First-principles data

Ba2N (R-3m) by rev-vdW-DF2 (remark: doubtful: it includes the strain energy of another functional's geometry) => formation enthalpy -0.6 eV per atom